crystal & space group & theory & result \\
\hline
Ba$_4$CeRh$_3$O$_{12}$ & C2/m & r2SCAN & electrons per atom (filled shells, Rh 4d) 7.0; band centre from the Fermi level (filled shells, Rh 4d) -3.65 eV; electrons per atom (filled shells, O 2p) 4.9; band centre from the Fermi level (filled shells, O 2p) -3.08 eV \\
In$_5$Bi & C2/m & r2SCAN & electrons per atom (filled shells, Bi 6p) 3.0; band centre from the Fermi level (filled shells, Bi 6p) -2.77 eV \\